Calculated properties

compound & symmetry & system & method & remark & lowest zone-center optical phonon frequency (negative if imaginary) [cm^-1] \\
\hline
Ga$_4$SeS$_3$ & P3m1 & - & PBE+D3(BJ) & - & 20.98 \\
KCu$_4$O$_3$ & P4/mmm & - & GGA-PBEsol & - & -76.56 \\
2H-silver & - & (0001)-plane biaxial strain: +1.5% & SCC-DFTB (tight binding) & - & 41.28 \\
stumpflite (PtSb) & - & (11-20)-plane biaxial strain: -2% & GGA-PBE & - & 39.00 \\
wurtzite ZnO & P63mc & - & GGA-PBEsol & - & 88.49 \\
Ta$_2$TiVSi$_4$ & P2/m & - & PET-OMat-S (machine-learned potential) & - & -34.55 \\
CoNiAl2 & P4/mmm & at 16 GPa & MACE-MPA-0 (machine-learned potential) & - & 197.7 \\
TiTe2 & Fd-3m & - & PET-OMAD-S (machine-learned potential) & - & 72.79 \\
Sr$_4$Bi$_2$O & I4/mmm & - & MACE-MPA-0 (machine-learned potential) & - & 52.71 \\
Mg$_3$ZnSn$_2$O$_8$ & R-3m & - & rigid-ion Morse (force field) & - & 137.4 \\
V$_3$Te$_4$ & P6$_3$/m & - & MACE-MPA-0 (machine-learned potential) & doubtful: it relaxed to a cell whose proportions differ from the given one's by over 8% & 47.81 \\
B$_2$NSb & P-6m2 & - & rev-vdW-DF2 & - & -297.5 \\
NbTaSi4 & F222 & - & PET-OMat-S (machine-learned potential) & - & 150.3 \\
MoSSe & - & 2D form, biaxial in-plane strain ε = -1% & GFN1-xTB (tight binding) & - & 177.6 \\
MgZnO2 & Pmc21 & +2% uniaxial strain along [100] & rigid-ion Morse (force field) & - & 101.8 \\
InTaS$_2$Se$_2$ & Pm & (100)-plane biaxial strain: -0.5% & PET-MAD-S 1.6+D3(BJ) (machine-learned potential) & - & -62.67 \\